Computed values

Q: What does GGA-PBEsol give for MoRu2Al (P4/mmm)?
A: The elastic Debye temperature is 454.7 K.

Q: What does GGA-PBE give for intermetallic NiRuAl₂ (P4/mmm)?
A: The elastic Debye temperature is 539.3 K.

Task: estimate the GGA-PBEsol result for intermetallic Ag₂CuRu (P3m1).
Answer: elastic Debye temperature 309.6 K

Q: What does r²SCAN give for Lu (P63/mmc)?
A: The elastic Debye temperature is 185.9 K.
Measurements on it find a Debye temperature of 190 K (low-temperature limit).

Task: estimate the GGA-PBEsol result for AlB2-type niobium diboride (at 6 GPa).
Answer: elastic Debye temperature 908.5 K
As measured, NbB2 (P6/mmm) at ambient pressure has a Debye temperature of 617 K (calorimetric, low temperature, acoustic modes only convention, low-temperature heat capacity).

Task: estimate the r²SCAN result for Hf2CP (P-3m1).
Answer: elastic Debye temperature 377.1 K

Q: What does r²SCAN give for B2 ScCu (Pm3̄m)?
A: The elastic Debye temperature is 367.6 K.

Task: estimate the GGA-PBEsol result for intermetallic Nb₂MoRu (P4/mmm).
Answer: elastic Debye temperature 414.8 K

Task: estimate the GGA-PBEsol result for Cd2HgS3 (Imm2).
Answer: elastic Debye temperature 196.7 K

Task: estimate the GGA-PBEsol result for intermetallic NbRh₂Al (P4/mmm).
Answer: elastic Debye temperature 476.3 K

Task: estimate the GGA-PBEsol result for strontium magnesium antimonide (SrMg₂Sb₂) (C2/m).
Answer: elastic Debye temperature 268.3 K

Q: What does GGA-PBEsol give for strontium cadmium silicide (SrCdSi) (P6̄m2)?
A: The elastic Debye temperature is 277.7 K.

Task: estimate the GGA-PBE result for fcc iridium (Fm3̄m).
Answer: elastic Debye temperature 416.3 K
Measurements on it find a Debye temperature of 420 K (calorimetric, limit T to 0 K).

Task: estimate the GGA-PBEsol result for C1 N1 Ta1 Ti1 (P4/mmm).
Answer: elastic Debye temperature 694.5 K

Q: What does GGA-PBEsol give for C1 Hf1 N1 Ti1 (P4/mmm)?
A: The elastic Debye temperature is 679.2 K.

Q: What does PET-OMAD-S (machine-learned potential) give for magnesium titanium boride (Mg₃TiB₈) (P6/mmm)?
A: The elastic Debye temperature is 1085 K.

Task: estimate the r²SCAN result for hafnium molybdenum silicide (HfMoSi) (P3m1).
Answer: elastic Debye temperature 272.2 K

Task: estimate the GGA-PBEsol result for Ba2NBr (C2/m).
Answer: elastic Debye temperature 204.1 K

Task: estimate the GGA-PBEsol result for zirconium tantalum carbide (ZrTaC₂) (R3̄m).
Answer: elastic Debye temperature 641.5 K

Task: estimate the r²SCAN result for Al2PAs (R-3m).
Answer: elastic Debye temperature 478.1 K

Task: estimate the GGA-PBEsol result for hafnium titanium carbide (HfTiC₂) (P4/mmm).
Answer: elastic Debye temperature 657.1 K

Q: What does GGA-PBEsol give for wurtzite gallium nitride (P6₃mc) (-1.5% biaxial strain in the (0001) plane)?
A: The elastic Debye temperature is 616.9 K.
Experiment gives unstrained GaN (wurtzite, P63mc) a Debye temperature of 600 K.

Task: estimate the GGA-PBEsol result for marcasite-type osmium diphosphide.
Answer: elastic Debye temperature 558.7 K

Task: estimate the GGA-PBEsol result for CsCl-type ZrRu.
Answer: elastic Debye temperature 389.0 K

Task: estimate the GGA-PBEsol result for nickeline (nickel arsenide) (P6₃/mmc).
Answer: elastic Debye temperature 360.3 K

Q: What does r²SCAN give for tantalum vanadium nitride (TaVN) (P3m1)?
A: The elastic Debye temperature is 495.1 K.

Q: What does GGA-PBEsol give for CdZnS2 (P3m1)?
A: The elastic Debye temperature is 267.8 K.

Task: estimate the GGA-PBEsol result for AuGa2 (Fm-3m).
Answer: elastic Debye temperature 174.2 K
Measurements on it find a Debye temperature of 140 K (from 197Au recoil-free fraction, Mössbauer recoil-free fraction).

Task: estimate the GGA-PBEsol result for rhombohedral aluminum carbide (at 5 GPa).
Answer: elastic Debye temperature 921.1 K

Task: estimate the DFT-LDA result for potassium tin phosphide (KSnP) (P6₃mc).
Answer: elastic Debye temperature 263.9 K

Q: What does GGA-PBEsol give for CsCl-type AlRu?
A: The elastic Debye temperature is 531.2 K.

Task: estimate the GGA-PBEsol result for Ge1 O2 Pt1 (R3̄m).
Answer: elastic Debye temperature 307.1 K